## BeIr (space group Pm3̄m)
PBE results
net magnetic moment μ: 0.00 μB/atom